* one HCl molecule on free-standing graphene with a six-atom hole (one ring) whose 6 rim atoms each carry one H: HSE06-D3(BJ) on r2SCAN+rVV10 geometries (remark: r2SCAN+rVV10 missed its lab check on the few such cases measured; partly strain, at r2SCAN+rVV10's lattice constant) saddle-point energy for passage through the sheet, referenced to the gas phase 2.45 eV, through-plane migration barrier (physisorbed state → TS) 2.68 eV
* reaction Al(CH3CH(CH2)CH3)(CH2CHCH2)* → Al(CH3CH(CH2)CH3)* + CH2CHCH2* on Al/Ir-terminated IrAl(110): harmonic transition-state theory on rev-vdW-DF2 (remark: this method missed its lab check on barriers) lg(k_fwd/s⁻¹) at 200 °C 9.8, lg(k_fwd/s⁻¹) at 300 °C 10.3, lg(k_fwd/s⁻¹) at 400 °C 10.7, log₁₀(k_−1/s⁻¹), reverse step, per site with θ = 1 for each reacting adsorbate, T = 300 °C 5.6
* SiHCl2 on the Si-terminated tetragonal MoSi2(112) surface at an initial N coverage of 9.7 atoms/nm², cell cross-section 1.24 nm^2: rev-vdW-DF2 (remark: this method missed its lab check on clean surfaces; the surface itself rearranges; the layer has a lower arrangement that the search missed; may include a further rebuilding of the surface) formation energy E_f with respect to gaseous HCl, SiH4 and H2 -2.69 eV
* amorphous mixed oxide of indium, gallium and zinc in the atomic proportions 10:1:1, O atom (neighbours In at 2.09 Å (which has 5 O), In at 2.13 Å (4 O), Zn at 2.17 Å (4 O), In at 2.39 Å (5 O); 1.39 Å from the defect) at an O vacancy (charge +2; the missing O was bonded to 4 In; nearest metals In at 2.1 Å, In at 2.4 Å, In at 2.6 Å, In at 2.6 Å and Zn at 3.4 Å): DFT-r2SCAN (remark: not checked against measurements; a learned potential made the glass; without the cell's charged background, about 0.2 eV higher per unit of positive charge; with the core hole its sign may differ) O 1s XPS binding energy shift (initial-state approximation) referenced to the mean of all O sites in the defect-free film 1.26 eV, O 1s binding energy shift without final-state effects, relative to the same atom in the absence of the defect 1.08 eV
* amorphous Al2O3 with 7.2 OH per nm², Mo(CO)6 adsorbed on a full inhibitor layer of methanesulfonic acid (bound by MeSO3H + OH* → CH3SO3* + H2O; 3.6 per nm²), 1.11 nm² cell: transition-state theory on r2SCAN+rVV10 (remark: not checked against measurements; one patch of a glass that a learned potential made; the slab has a lower form; with estimated vibrations) molecular desorption activation energy from the local Arrhenius slope at 250 °C 0.40 eV, log10 of the pre-exponential factor for molecular desorption in s⁻¹ at 250 °C 16.4, log10(k_des/s⁻¹) for molecular desorption at 150 °C 11.6, log10(k_des/s⁻¹) for molecular desorption at 250 °C 12.5
* Si dangling bond with two Si and one O back bonds near the Si(001)/SiO2 interface, 1.2 Å into the Si from interface 1, total charge 0, reaction: Si-H + H′2 → Si-H′ + HH′: HISS (remark: one path at one site in one model; the same calculation in HSE06 missed its lab check) relative energy of the initial configuration (zero: neutral passivated defect alone + gaseous H2) 0.00 eV, relative energy of the transition structure (zero: neutral passivated defect alone + gaseous H2) 2.23 eV, E_FS relative to isolated neutral passivated site + H2(g) 0.54 eV
* elemental silicon (Si), Pt_i center, charge +1, spin 1/2, about C2h symmetry, nucleus: Si with 4 Si at 2.36 to 2.37 Å, 5.96 Å from the atom with the most spin, mean of 4 alike: DD-PBE0 on HSE06 geometries (remark: probably depends on the cell's size) atomic spin population (Voronoi partitioning) 0.012 electrons
* cubic copper (Cu) [Fm-3m], Cl_Cu + H_i defect complex, pair at 2.46 Å in a cell of 108 lattice sites, no bridging host atoms, 5 Cu in the first shell of H: DFT-r2SCAN (remark: not checked against measurements) binding energy (positive for attraction) 0.099 eV
* Os [P63/mmc], H migration by the interstitial mechanism, no tunneling, in the fastest direction, along [001], under 1 bar of H2, as if the solution stayed dilute and no compound formed: r2SCAN+rVV10 + harmonic transition-state theory on rescaled r2SCAN geometries and vibrations (remark: the same calculation in r2SCAN missed its lab check on activation energies) common logarithm of the permeability coefficient in atoms per metre per second at 100 °C 0.2, common logarithm of the permeability coefficient in atoms per metre per second at 400 °C 8.7, common logarithm of the permeability coefficient in atoms per metre per second at 800 °C 12.6
* reaction MoH* + H* → Mo* + H2* on Mo/N-terminated β-Mo2N(001): rev-vdW-DF2 (remark: this method missed its lab check; only an estimate, as no saddle converged) activation energy relative to the separately adsorbed reactants 1.01 eV
* the gas-phase dissociation RhOF2⁺ → RhF2⁺ + O: ωB97M-V//ωB97X-D3(BJ) (remark: not checked against measurements; unsure, as CCSD(T) disagrees; a ground state's spin is unsure) dissociation energy at 0 K 2.09 eV
* beta-gallium sesquioxide [C2/m], O_i–S_O, charge 0, on the O site with 3 Ga at 1.84 to 1.94 Å, atom: Ga with 3 O at 1.81 to 1.82 Å and 1 S at 2.25 Å, 2.3 Å from the defect: r2SCAN ΔSCF (remark: such values missed their lab check, which had only other elements) gallium 2p core-electron binding energy minus its value at the same site in the defect-free lattice 0.40 eV, ΔE_B(Ga 2p) relative to the perfect-crystal Ga site average 0.44 eV, initial-state contribution to the Ga 2p core-level shift relative to the same site in the perfect crystal 0.70 eV, ΔE_B(Ga 2p) due to final-state effects (vs. the same site in the pristine host) -0.30 eV
* gaseous Ir(Me-amd)3, Me-amd: N,N'-dimethylacetamidinato: PBE0-D3(BJ) μ 0.21 D, HOMO energy, E_HOMO -4.23 eV, computed frontier orbital energy gap 3.97 eV, E_ZPVE 1034.3 kJ/mol, S°(298 K) 759 J/(mol K), harmonic frequency of the mode with the highest IR intensity 2996 cm-1
* bare Co(0001), reaction MoO2Cl2 → MoOCl2* + O* at a full inhibitor layer of (dimethylamino)trimethylsilane (bound by SiMe3(NMe2) → SiC5H14N* + ½ H2; 2.0 per nm²), less one molecule per cell,, 1.47 nm² cell, gas at 10 Pa: transition-state theory on optB88-vdW//r2SCAN+rVV10 (remark: not checked against measurements; the product can fall back, so it assumes a further step that takes 1 s; with estimated vibrations) log10 of the net rate per site in s⁻¹ at 250 °C, ignoring competing reactions -4.7, log10 of the net rate per site in s⁻¹ at 400 °C, ignoring competing reactions -3.6, log10 of the net rate per site in s⁻¹ at 550 °C, ignoring competing reactions -3.0
* reaction Mo(CH2CHCH2)Cp(CO)* → Mo(CH2CHCH2)(Cp)* + CO* on Mo(110): rev-vdW-DF2 d(Mo–C) at the transition state for the bond being cleaved 2.90 Å, imaginary frequency of the transition state (magnitude, rigid slab) 139 cm-1, net Bader charge of the adsorbate at the transition state -1.79 e, ZPE difference between transition state and initial state -0.07 eV
* gas-phase dissociation c-C5HF7 → C5F7 (SMILES FC1=[C]C(F)(F)C(F)(F)C1(F)F) + H, parent molecule: 1,3,3,4,4,5,5-heptafluorocyclopentene: ωB97M-V//ωB97X-D3(BJ) (remark: not checked against measurements) BDE at 0 K 5.13 eV
* gas-phase dissociation GaMe3(NCMe) → GaMe3 + MeCN, NCMe: acetonitrile: ωB97M-V//ωB97X-D3(BJ) (remark: not checked against measurements) BDE at 0 K 0.43 eV
* CHCHCHCC* dissociation into CHCHCH* and C2* on the Ni/Si-terminated NiSi(111) surface: harmonic transition-state theory on rev-vdW-DF2 (remark: this method missed its lab check on barriers) lg(k_fwd/s⁻¹) at 200 °C -3.0, lg(k_fwd/s⁻¹) at 300 °C -0.2, lg(k_fwd/s⁻¹) at 400 °C 1.7, log₁₀(k_−1/s⁻¹), reverse step, per site with θ = 1 for each reacting adsorbate, T = 300 °C -0.3
* gas-phase dissociative electron attachment e⁻ + SnMeCl → SnMe + Cl⁻: CCSD(T)//ωB97X-D3(BJ) (remark: not checked against measurements) thermodynamic threshold energy at 0 K 0.44 eV
* a 5-atom Ir cluster on bare TiN(111), ending in Ti, lowest form found, unreacted with the surface: DFT-PBEsol (remark: the same calculation in r2SCAN+rVV10 missed its lab check; includes a change of the slab's own moment; a larger cell may hold a lower, longer shape; the program warned about an electronic state; the slab's magnetism may be an artefact) energy released per atom when isolated adatoms aggregate into the cluster (positive if exothermic) 0.05 eV, binding energy of one atom to the rest of the adsorbed cluster, relative to an isolated adatom (positive if bound) 0.06 eV
* the reaction TiI4* + AlI2* → AlI3* + TiI3* on Al-terminated Al3Ti(110): RPBE//rev-vdW-DF2 (remark: close to its periodic image, so may depend on the cell's size; further bonds break past the saddle) activation energy relative to the separately adsorbed reactants 0.54 eV
* asymmetric 50.1° grain boundary (2 -3 0)/(-2 8 -7) (Σ39) in fcc Ir: DFT-PBEsol (remark: not checked against measurements) excess energy of the grain boundary per unit area 2.04 J m-2
* rutile TiO2 supercell (16 formula units) containing 1 oxygen vacancy and 2 Al substituting for Ti, epitaxial (100) film at +1% biaxial strain, lowest in energy of the configurations tested, P1, referred to ideal rutile axes, mechanically clamped monodomain at 0 K: DFT (LDA) (remark: the same calculation in r2SCAN+rVV10 missed its lab check; the rutile cell can't hold a distortion that may lower it; the cell is polar, so this may be a frozen ferroelectric's response; undoped rutile TiO2 comes out much too soft) out-of-plane dielectric constant between fields of ±1 MV/cm 83.6, induced out-of-plane polarisation at a field of 1 MV/cm, in the stiffer sense 7.19 μC cm⁻², out-of-plane W_st at 1 MV/cm (stiffer field polarity) 3.47 J/cm³
* amorphous HfO2 surface with an OH density of 6.7 nm⁻², 2,2,6,6-tetramethyl-3,5-heptanedione (enol) adsorbed, simulation cell cross-section 2.39 nm²: optB88-vdW//r2SCAN+rVV10 (remark: not checked against measurements; one patch of a glass that a learned potential made) E_ads of the molecule (negative = bound) -1.72 eV
* amorphous InGaZnO4 with 6.9 OH per nm², reaction O-H* + O-AlMeCl* → (O)2AlCl* + CH4 (later ligand exchange; following O-H* + AlMe2Cl → O-AlMeCl* + CH4; the grafted Al is bonded to one O and one OH of the surface), 1.16 nm² cell: RPBE//r2SCAN+rVV10 (remark: r2SCAN+rVV10 missed its lab check on barriers; one patch of a glass that a learned potential made) activation barrier 1.09 eV, reverse reaction barrier relative to the adsorbed product state 1.05 eV
* cubic TiRu [Pm-3m], one H atom captured by the Ti monovacancy, 2 Ru and 2 Ti around the H atom, energy to form the vacancy counted, H2 gas as the H source, removed Ti placed in a pure Ti reservoir: RPBE on rescaled r2SCAN geometries (remark: not checked against measurements; it has a very soft mode at the vacancy, so its vibrations are rough) heat of solution with the ZPE correction calculated in r2SCAN 3.17 eV
* gas-phase ligand exchange Al(CH3CH(CH3)O)(CH3)2 + BH3 → AlH(CH3)2 + BH2OCH(CH3)2: r2SCAN-D4//ωB97X-D3(BJ) (remark: not checked against measurements) 298 K reaction enthalpy -14.8 kJ/mol
* gaseous benzotriazole, C atom (bonded to H and 2 C; C-C 1.38 to 1.39 Å), isolated molecule: RPBE ΔSCF on r2SCAN+rVV10 geometries C 1s XPS binding energy on the vacuum scale with single-line experimental calibration 290.65 eV, carbon 1s core-electron binding energy shift (ΔCEBE) from C bonded to 4 H in gaseous CH4 -0.19 eV
* CH adsorbed on Rh(111) precovered with 6.0 CO per nm², 1.01 nm² cell: RPBE//rev-vdW-DF2 (remark: the same calculation in rev-vdW-DF2 missed its lab check on clean surfaces) reaction energy of formation from gaseous CH4 and gaseous H2 1.12 eV, ΔE_ads relative to the clean surface (positive = weaker adsorption) 0.11 eV
* the gas-phase dissociative ionization e⁻ + SnF → Sn + F⁺ + 2 e⁻: ωB97M-V//ωB97X-D3(BJ) (remark: not checked against measurements; an atom's spin-orbit lowering may be too small) thermodynamic threshold energy at 0 K 22.36 eV
* wurtzite AlN with La on 25% of the cation sites, stress-free, one quasi-random Al36La12N48 cell: DFT-r2SCAN (remark: not checked against measurements) lattice parameter a 3.318 Å, lattice constant c 5.291 Å
* acid ionization reaction C3H3O4⁻(aq) ⇌ H⁺(aq) + C3H2O4²⁻(aq), ligand, in any protonation state: malonate: ωB97M-V/SMD//B3LYP-D4 with 12 explicit outer waters plus a DLPNO-CCSD(T) correction found without them (remark: the method's mean absolute error on like measurements is 1.0 log units; a structure keeps a stray imaginary mode) pKa (25 °C) 5.8